methylated amorphous SiO2 (a model of SiOCH), with 2.8 Si-CH3 and 1.4 OH per nm², carrying the product of O-H* + RuCpEt(CO)2 → O-RuEt(CO)2* + CpH, H2 adsorbed, 1.45 nm² cell by r²SCAN+rVV10 (remark: not checked against measurements; one patch of a glass that a learned potential made; the adsorbed molecule has a nearly broken bond; the slab may have a lower form) -> molecular E$_{ads}$, negative for exothermic adsorption -0.07 eV